r²SCAN on HSE06 geometries run on monoclinic ZrO2 in P21/c, Ba on Zr's site, charge -1, spin 1/2, about C1 symmetry, nucleus: Zr with 7 O at 1.99 to 2.36 Å, 2.29 Å from the atom with the most spin (remark: this charge is never the stable one) finished: CQ(⁹¹Zr) = -44.4 MHz, spin density integrated over the atom's Voronoi cell = -0.013 electrons
HSE06 run on HfZrO4 in Pc, La on Zr's site next to Si on Hf's site, polar orthorhombic phase, Hf and Zr in alternate (001) planes, charge 0, spin 1/2, about C1 symmetry, nucleus: Zr with 7 O at 2.03 to 2.41 Å, 2.05 Å from the atom with the most spin (remark: a lower, rearranged state exists; the sign means little, as η is near 1) finished: CQ(⁹¹Zr) = -30.3 MHz, asymmetry parameter η = 0.98